Computed values

| compound | space group | functional | remark | formation energy [eV/atom] |
|---|---|---|---|---|
| Sc2AsO2 | I4/mmm | SCAN+rVV10 | - | -2.88 |
| orthorhombic TaScN2O | Ima2, orthorhombic | DFT-r2SCAN | - | -2.07 |
| Ti3Cu | Pm-3n | r2SCAN+SOC | - | -0.06 |
| trigonal KCsPF6 | P3m1, trigonal | DFT-r2SCAN | doubtful: it relaxed to a cell whose proportions differ from the given one's by over 8% | -2.63 |
| rhombohedral ordered AlP0.4Sb0.6 | R3m, rhombohedral | DFT (LDA) | doubtful: it includes the strain energy of another functional's geometry | -0.29 |
| rhombohedral CdPbAgNaCl6 | R3, rhombohedral | DFT-r2SCAN | - | -1.36 |
| La2Ir2Cu | Immm | DFT-HSE06 | doubtful: it includes the strain energy of another functional's geometry | -0.62 |
| CaCuMnGe2 | I-4m2 | mBEEF | doubtful: it includes the strain energy of another functional's geometry | -0.43 |